crystal & symmetry & system & theory & remark & result \\
\hline
half-Heusler BiNiY & F-43m & at 4 GPa & PET-MAD-S 1.6 (machine-learned potential) & - & average κL at 300 K 8.823 W m⁻¹ K⁻¹; lattice thermal conductivity (κxx + κyy + κzz)/3 at 300 K with one isotope per element 8.913 W m⁻¹ K⁻¹ \\
MnPSe & Pmn2₁ & - & DFT (PBEsol) & doubtful: the gap is so narrow that the bands may be inverted & electron effective mass 0.72 m₀ \\